rutile GeO<sub>2</sub> (P4<sub>2</sub>/mnm), substitutional Ru impurity at the Ge site, charge +1, spin 3/2, about D2h symmetry, nucleus: Ge with 6 O at 1.87 to 1.95 Å, 3.48 Å from the atom with the most spin, mean of 4 alike | PBEsol on HSE06 geometries (remark: not a gapped ground state in this method; the sign means little, as η is near 1) | e²qQ/h of ⁷³Ge: 17.5 MHz